Calculations on CCl3F3Ge in C2/m, no. 12 with r2SCAN+rVV10+SOC yield a volume of 21.0 Å³ per atom.

With PET-OMat-S (machine-learned potential), we obtain for the Cr-Co-Sn compound Cr2Co3Sn2 in R3m, no. 160 an elastic constant C44 of 52.33 GPa, a Poisson's ratio (Hill average) of 0.306, a longitudinal speed of sound in a polycrystal of 4.822 km/s, a transverse speed of sound in a polycrystal of 2.547 km/s and an elastic Debye temperature of 346.1 K.

With AM05, we obtain for calcium indium chloride (CaInCl3) in R3m, no. 160 an energy of formation of -1.68 eV per atom.

Calculations on rubidium chromium selenide (RbCrSe2) in R-3m, no. 166 (moments aligned in the same direction) with PBEsol+U yield a net moment of 0.75 μB per atom.